Computed values

When Si–Ge bond cleavage in SiF3-Ge(SiH3)3 (a cluster model of SiGe) by F⁻ in aqueous solution (microsolvated by 3 extra waters, 1 mol/L etchant, associative route) is calculated with ωB97M-V/SMD//B3LYP-D4 (remark: this method missed its lab check), the electronic energy of the fourth intermediate relative to the separated reactants (with the bond broken and a new group on the center) is -94.5 kJ/mol, the hydrogen-transfer TS5 electronic energy relative to separated reactants is -81.3 kJ/mol and the product complex (PC) electronic energy relative to infinitely separated reactants is -178.9 kJ/mol.